Calculated properties

Calculations on tetragonal UMn2Sn2 in I4/mmm, tetragonal with PBEsol (remark: not the ground state) yield a spin polarisation of the electronic states near the Fermi level of 54.68 %, a polycrystalline shear modulus in the Voigt-Reuss-Hill approximation of 25.52 GPa, a polycrystalline Young's modulus (Hill) of 70.28 GPa, an elastic stiffness coefficient c11 of 109.0 GPa, an elastic stiffness coefficient c12 of 104.0 GPa and an elastic stiffness coefficient c13 of 74.83 GPa. With PBEsol, we obtain for NpCo2 in Fd-3m (+2.25% biaxial strain in the (001) plane, other dimensions held) (remark: doubtful) a spin polarisation of the electronic states near the Fermi level of 62.39 %. Calculations on Heusler ZrCo2Sn in Fm-3m with PBEsol (remark: doubtful) yield a spin polarisation of the electronic states near the Fermi level of 54.18 %. With PBEsol, we obtain for KFeTa2O6 in Fm-3m (remark: not the ground state) a spin polarisation of the electronic states near the Fermi level of -80.92 %, a polycrystalline shear modulus in the Voigt-Reuss-Hill approximation of 96.66 GPa, a polycrystalline Young's modulus (Hill) of 251.8 GPa, an elastic stiffness coefficient c11 of 462.5 GPa, an elastic stiffness coefficient c12 of 87.58 GPa and an elastic stiffness coefficient c44 of 59.96 GPa. With PBEsol, we obtain for tetragonal Fe4IrIn5 in P4/mmm, tetragonal a spin polarisation of the electronic states near the Fermi level of -64.85 % and a maximum local spin moment of 2.099 Bohr magnetons. Calculations on Ba2RhZnSe6 in Fm-3m with HSE06 yield a spin polarisation of the electronic states near the Fermi level of -78.93 % and a maximum local spin moment of 0.326 Bohr magnetons. Calculations on trigonal Co2Ga2Se5 in P-3m1, trigonal (on the lattice of Mn2Ga2Se5) with r2SCAN+rVV10 (remark: doubtful) yield a spin polarisation of the electronic states near the Fermi level of 67.86 %. Calculations on hexagonal Rh3Co in P63/mmc, hexagonal with PBEsol yield a spin polarisation of the electronic states near the Fermi level of 6.95 % and a maximum local spin moment of 1.913 Bohr magnetons. With PBEsol, we obtain for cubic Ba2DyBiO6 in Fm-3m, cubic (at 6 GPa) a spin polarisation of the electronic states near the Fermi level of -97.67 % and a maximum local spin moment of 4.895 Bohr magnetons. With PBEsol, we obtain for trigonal Mn3Co5Ni2 in P3m1, trigonal a spin polarisation of the electronic states near the Fermi level of -7.70 %. Calculations on rhombohedral CaCuF6 in R-3, rhombohedral with vdW-DF-C09 yield a spin polarisation of the electronic states near the Fermi level of 99.53 % and a maximum local spin moment of 0.467 Bohr magnetons. Calculations on tetragonal Eu2Rh2Al8SiGe3 in I4mm, tetragonal (at 4 GPa) with r2SCAN (remark: doubtful) yield a spin polarisation of the electronic states near the Fermi level of 56.78 %.